With r2SCAN-D4//ωB97X-D3(BJ), we obtain for the gas-phase dissociative electron attachment e⁻ + Nb(iPr)F4 → Nb(iPr)F3⁻ (rearranged) + F (remark: not checked against measurements; a ground state's spin is unsure) a thermochemical threshold energy at 0 K of 4.76 eV.
With rev-vdW-DF2, we obtain for solid Re(C5H4NO)(CO)4 (C5H4NO has SMILES [O-]C=C1C=CC=N1) (molecular crystal, space group P21/c, 4 formula units per primitive cell) a mean Re-C bond length of 1.968 Å, a mean Re-O bond length of 2.172 Å, a mean Re-N bond length of 2.151 Å, a shortest intermolecular O-H contact of 2.42 Å, a shortest intermolecular O-C contact of 3.12 Å and a shortest intermolecular C-C contact of 3.43 Å.
Calculations on a vacuum-separated HfO2 (001) slab containing 6 cation layers and constructed from the monoclinic structure (space group P21/c) (2×1 cell, bare, doped with 1 N for O and 1 F for O per 53 Å² cell, dopants in the second cation layer) with PBEsol on r2SCAN+rVV10 geometries (remark: not checked against measurements) yield a solution energy (taking up HF and NH3 and giving off H2O) of 1.796 eV per N and a change on doping in the vacuum-level step (face near the dopants minus far face) of -0.39 eV.
With r²SCAN, we obtain for F-43m InSb containing 4.5×10²⁰ cm⁻³ of Al_In defects (3.12% of In sites) (periodic array of neutral dopants, at the undoped r2SCAN+rVV10 lattice, no spin-orbit coupling) (remark: not checked against measurements) a dopant scattering potential for electrons (rms matrix element times cell volume, between states 0.83 Å⁻¹ apart and 0.74 eV from the band edge) of 32 eV Å³.
Calculations on Pd_Ti in rutile (TiO2) (net spin 1 μB at charge +1 and 0 μB at charge 0) with HISS (remark: the same atoms are lower as another defect; depends on the cell's size; the host also self-traps holes; from an extrapolated curve; such barriers missed their lab check, and real ones can be far lower) yield a classical capture barrier from the configuration-coordinate curves (hole capture at charge 0) of 0.05 eV and a Marcus capture barrier (hole capture at charge 0) of 0.04 eV.
Calculations on interstitial H in amorphous In-Si-O with an In/Si atomic ratio of 5/1 (155-atom sample no. 6) with HSE06 (remark: a learned potential made the glass; not checked against measurements; the RPA puts such levels lower in energy) yield a transition level below conduction band (+1/-1, between each charge's most stable site, counting only the hydride at -1) of -1.12 eV and a transition level below conduction band (+1/-1, between each charge's most stable site) of -0.55 eV.
With DD-r2SCAN, we obtain for a vacancy of Sn in rutile SnO2 (space group P42/mnm) (net spin 0 μB at charge 0 and 1 μB at charge -1, in a metastable form at charge 0) (remark: the same atoms are lower as another defect) a transition level above valence band (0/-1) of 1.71 eV and a transition level below conduction band (0/-1) of 2.28 eV.
With PBEsol on HSE06 geometries, we obtain for Mn on Si's site in Si2N2O (space group Cmc21) (charge +1, spin 1, about C1 symmetry, nucleus: Si with 1 O at 1.61 Å and 3 N at 1.71 to 1.76 Å, 3.12 Å from the atom with the most spin) (remark: the isotropic part lacks core polarization) an isotropic ²⁹Si hyperfine coupling a of -8.37 MHz and an axial ²⁹Si hyperfine coupling b (A∥ = a + 2b) of -1.07 MHz.
Calculations on outward N diffusion at Al3Ti(110) (Al-terminated) (the most weakly bound atom of an adsorbed layer of 5.7 N atoms/nm² (4 per cell), with the others left on the surface, from its most stable site 2.15 to 5 Å deep to that up to 2.15 Å deep) with rev-vdW-DF2 (remark: not checked against measurements; a lower route may have been missed) yield an overall barrier (without zero-point energy) of 0.87 eV, a zero-point correction to the barrier of -0.02 eV and a rate prefactor (300 °C) of 6.4e+12 s⁻¹.
Calculations on S diffusion along the coincidence interface of Cu(111) with two sheets of 2H-MoS2 (matched at 19:12 surface cells, rotated by 6.6°, MoS2 strained by -0.2% and -0.2%) with rev-vdW-DF2 (remark: the same calculation in r2SCAN missed its lab check; an idealized interface) yield an energy of the substitutional S above the most stable state of S there of 0.00 eV and an energy of the pair of substitutional S and a vacancy on Cu sites above the most stable state of S there of 0.18 eV.
Calculations on Ca on C's site in C (space group Fd-3m) (charge +2, 2 unpaired electrons, no free-carrier scattering) with HSE06 (partly with r2SCAN force constants) + T-matrix and Boltzmann transport (remark: the same calculation in r2SCAN missed its lab check on dopants that give free carriers; leaves out scattering by the defect's spin or reorientation; may not be converged in the phonon mesh; rough, as it's largely extrapolated to long waves; rough, as its spin state depends on the k-points) yield a lattice thermal conductivity at 300 K (1e21 defects/cm³) of 121 W/(m K).
With r2SCAN+rVV10, we obtain for a neutral Bi atom on Sb's site in clean AlSb(110) (1.61 nm² cell) a mean length of the Bi atom's bonds to the host (in the top atomic layer) of 2.74 Å, a mean length of the Bi atom's bonds to the host (in the second atomic layer) of 2.73 Å, a mean length of the Bi atom's bonds to the host (in the third atomic layer) of 2.73 Å, a mean length of the Bi atom's bonds to the host (in the fourth atomic layer) of 2.72 Å and a mean length of the Bi atom's bonds to the host (in the sixth atomic layer) of 2.72 Å.
With RPBE//rev-vdW-DF2, we obtain for decomposition of Al(Me-amd)(C2H5)2* to Al(C2H5)2* + Me-amd* on the Al-terminated (100) face of NiAl (Me-amd: N,N'-dimethylacetamidinate) (remark: this method puts whole depositions too far uphill; a bond is so stretched that an adsorbate may be little more than its pieces) a reaction energy (each species adsorbed separately) of -0.30 eV.
With r2SCAN on r2SCAN+rVV10 geometries, we obtain for intact adsorbed Si(OEt)4 on clean NiSi(010) slab (Miller indices referred to the Pnma cell with b shortest) (coverage 0.44 per nm²) (remark: the thin slab distorts; the surface is metastable, as it has a lower form) a work function with the adsorbate of 3.43 eV.
With r2SCAN on HSE06 geometries, we obtain for the (Mg_Si + P_Si) complex in 4H-SiC (4H polytype, charge +1, spin 1, on the quasi-cubic site of Si and the quasi-cubic site of Si, about C1 symmetry, nucleus: P with 4 C at 1.75 to 1.83 Å, part of the defect, 3.79 Å from the atom with the most spin) (remark: the isotropic part lacks core polarization) an isotropic ³¹P hyperfine coupling a of -4.33 MHz and an axial ³¹P hyperfine coupling b (A∥ = a + 2b) of 0.40 MHz.
With LDA, we obtain for polar Pca2₁ ZrO2 containing Ba on 6.25% of cation sites together with compensating O-site vacancies on 3.12% of O sites ((111) film at 0% biaxial strain, one quasi-random Zr30Ba2O62 cell, uniform polarization reversal with oxygen crossing the cation planes, through Pbcm) (remark: not checked against measurements) a switching barrier of 114.6 meV per formula unit, an energy of the reversed state relative to the start, with the dopants left in place of 0.1 meV per formula unit and a spontaneous polarization (half the charge switched along c) of 59.8 μC/cm².
With harmonic transition-state theory on rev-vdW-DF2, we obtain for the reaction Ta(CH3)3Cl2* → Ta(CH3)3Cl* + Cl* on Al-terminated Al3Ta(110) precovered with 17.9 Ta per nm² (1.4 nm² cell) (remark: this method missed its lab check on clean surfaces' barriers; it may split as it lands; may be too fast, as any rise to the separated fragments isn't counted) a log10 of the forward rate constant in s⁻¹ (200 °C) of 9.8, a log10 of the forward rate constant in s⁻¹ (300 °C) of 10.3 and a log10 of the forward rate constant in s⁻¹ (400 °C) of 10.6.
Calculations on a regular silicon–oxygen bond near the interface of monoclinic HfO2(001) on amorphous SiO2 (0.6 Å into the amorphous SiO2 from interface 2, total charge 0, reaction: Si-O + H2 → Si-H + H-O) with r²SCAN (remark: one path at one site in one model; the bonds that change differ from those named; only H's modes are counted; not checked against measurements) yield a zero-point correction to the forward barrier (with hydrogen) of 0.133 eV, a zero-point correction to the forward barrier (with deuterium) of 0.094 eV, a zero-point correction to the reverse barrier (with hydrogen) of -0.111 eV, a zero-point correction to the reverse barrier (with deuterium) of -0.078 eV, a zero-point correction to the reaction energy (with hydrogen) of 0.244 eV and a zero-point correction to the reaction energy (with deuterium) of 0.173 eV.
Calculations on the etch step (*Ge)2(*GeH)Ge(OCH3) + H2O(g) → (*Ge)2Ge(OCH3)(OH) + *GeH2 (H2O breaking the Ge-Ge dimer bond) on Ge(100)-(2×1):H with one H per dimer atom (1.28 nm² cell) with rev-vdW-DF2//r2SCAN+rVV10 (remark: not checked against measurements) yield an adsorption energy before reaction (negative if bound) of -0.40 eV and a reaction energy (from the separated reactants to the product) of -0.07 eV.
Calculations on a surface Al atom (bonded to 3 O, and to Cl of the adsorbate; 0.2 Å below the adsorbate-free surface's top heavy atom) beside intact adsorbed AlCl3 on Al2O3 (amorphous, bare surface) (coverage 0.90 per nm²) with r2SCAN+rVV10 (remark: one small patch, and a learned potential made the glass; partly dissociated, with a bond stretched by over 18%; a bond of the surface opens) yield a shortest bond length Al-O of 1.68 Å, a longest bond length Al-O of 1.78 Å and a bond length Al-Cl (to the adsorbate) of 2.29 Å.
Calculations on the ligand transfer F* + BCl3 → Cl* + BFCl2, which hands Cl to a top Ga atom (originally bonded to 5 F; already with 2 Cl in place of as many F) on fivefold-coordinated site on GaF3(01-12) (2.01 nm² cell) with HSE06-D3(BJ)//r2SCAN+rVV10 (remark: r2SCAN+rVV10 missed its lab check on barriers; a higher saddle may lie on the way; other bonds change too; the saddle covers only part of the step) yield a reverse barrier (from the adsorbed products) of 1.50 eV.
Calculations on the reaction Ir(hfac)(CO)2(g) + 9/2 CH3CH2OH(g) → Ir(s) + 9/2 CH3CHO(g) + 3/2 C2H2(g) + 4 CO(g) + 1/2 H2(g) + 6 HF(g) (hfac: hexafluoroacetylacetonate) with r2SCAN+rVV10//rev-vdW-DF2 (remark: this method missed its lab check, putting depositions too far uphill) yield an electronic reaction energy of 8.75 eV, a reaction free energy with each gas at 1 bar (200 °C) of -0.53 eV, a reaction free energy with each gas at 1 bar (300 °C) of -2.22 eV and a reaction free energy with each gas at 1 bar (400 °C) of -3.92 eV.
With r²SCAN, we obtain for Ga_Cd-doped wurtzite CdS (P63mc, 1.39% of Cd sites, 2.8×10²⁰ cm⁻³) (periodic array of neutral dopants, at the undoped r2SCAN+rVV10 lattice) (remark: the same calculation in HSE06 missed its lab check) a change from spin-orbit coupling in the optical effective mass (undoped host with as many electrons in rigid bands) of 0.0 %.
Calculations on the (N_O + Ti_In) complex in bixbyite In2O3 (charge +2, C1 symmetry, local vibrational mode: the highest of 2, mainly a stretch of O-N) with r²SCAN yield a share of the mode's kinetic energy (on the defect's N) of 0.55, a share of the mode's kinetic energy (on an O 1.51 Å from the defect's N) of 0.38, a share of the mode's kinetic energy (on a Ti 1.92 Å from the defect's N) of 0.03 and an angle of the motion from a ⟨111⟩ direction (for the defect's N) of 13 degrees.
With r²SCAN, we obtain for V_O in a-In-Sn-Zn-O (In:Sn:Zn = 4:1:1) (mean over sites, Fermi level at the conduction band minimum, against ½O2) (remark: a learned potential made the glass; not checked against measurements; some of its traps are shallow in r2SCAN, and may ionise in a larger cell; at some sites another trap is over 1 eV lower) a formation energy (charge 0) of 3.41 eV.
With PBEsol on r2SCAN+rVV10 geometries, we obtain for (001)-oriented polar orthorhombic HfO2 (space group Pca2_1) between short-circuited titanium-terminated TiN(111) electrodes (8 cation planes thick, rock-salt TiN strained to fit the film, abrupt single-domain model, polarization counted from cubic fluorite, with 1 O removed for each outermost cation at its top interface) (remark: not checked against measurements; an energy is sensitive to spin) an energy difference between the polarities (polarized up minus down) of -0.11 J/m².
Calculations on the etch step *GaCl + HCl(g) → *GaCl-Cl + H (on 1 As), where Cl is shared with In (HCl splitting its H-Cl bond; once the site has reacted with 1 HCl) on pristine In0.5Ga0.5As(110) (1.46 nm² cell) with transition-state theory on HSE06-D3(BJ)//r2SCAN+rVV10 (remark: not checked against measurements; a barrierless path may exist; the alloy is an ordered stand-in; the molecule first splits at other atoms) yield a log10 of the rate constant of crossing the barrier in s⁻¹ (from an intermediate, 25 °C) of 3.3, a log10 of the rate constant of crossing the barrier in s⁻¹ (from an intermediate, 250 °C) of 7.3 and a log10 of the rate constant of crossing the barrier in s⁻¹ (from an intermediate, 600 °C) of 9.5.
With RPBE-D3//r2SCAN+rVV10, we obtain for atomic N adsorbed on amorphous Si3N4 with 4.3 F and 4.3 NH per nm² (coverage 0.86 per nm²) (remark: not checked against measurements; one small patch, and a learned potential made the glass; the surface is metastable, as it has a lower form; a bond of the surface opens) an adsorption energy (negative if bound) of -2.94 eV and an adsorption energy (against half a free N2 molecule) of 2.12 eV.
With LDA, we obtain for Y-doped monoclinic Hf0.25Zr0.75O2 (P21/c) with Y on 6.25% of cation sites and charge-compensating vacancies on 1.56% of O sites (stress-free, one quasi-random Zr23Hf7Y2O63 cell) a mean static permittivity (at fixed strain) of 18.5, a lowest principal static permittivity (at fixed strain) of 15.7, a middle principal static permittivity (at fixed strain) of 19.1 and a highest principal static permittivity (at fixed strain) of 20.8.
Calculations on an S atom (bonded to 3 Mo at 2.35 to 2.36 Å; 3.2 Å from the defect's centre; 1.5 Å into the monolayer MoS2 from the other interface) at an S vacancy (charge 0; 1.5 Å into the monolayer MoS2 from the interface) in a stack of single-layer MoS2 with an amorphous HfO2 overlayer with PBEsol ΔSCF on HSE06+D3(BJ) geometries (remark: atoms' shifts narrowly missed their lab check; one small model of the interface) yield a core-level S 2p binding-energy shift (relative to the same atom without the defect) of -0.08 eV, an initial-state part of the S 2p shift (relative to the same atom without the defect) of -0.13 eV and a final-state (screening) part of the S 2p shift (relative to the same atom without the defect) of 0.05 eV.
With TASK on r2SCAN+rVV10 geometries, we obtain for 2H-WSe2 (space group P63/mmc) with P replacing 1% of the Se atoms (3.2×10²⁰ cm⁻³) (bulk layered crystal, periodic array of neutral dopants, at the undoped r2SCAN+rVV10 lattice, no spin-orbit coupling) (remark: not checked against measurements) a number of free holes per dopant of 1.
Calculations on the etch step (*O)SiF3 + HF(g) + H2O(g) → *OH + H2O(g) + SiF4(g) (HF breaking the last Si-O back bond, with H2O as the proton's relay) on (101)-oriented α-cristobalite SiO2 with 4.9 single surface silanol groups per square nanometer (1.63 nm² cell) with HSE06-D3(BJ)//r2SCAN+rVV10 (remark: the saddle covers only a later part of the step; the saddle covers only part of the step) yield a calculated gap of the thin slab with its surface states (at the transition state) of 7.76 eV.